Calculated properties

formula	space group	method	elastic modulus c44 [GPa]	elastic modulus c55 [GPa]	elastic modulus c66 [GPa]	elastic modulus c14 [GPa]	elastic modulus c15 [GPa]	elastic modulus c16 [GPa]
triclinic GaMnS5Sr2	P1, no. 1	r2SCAN	26.2	34.2	28.7	0.0	0.7	0.0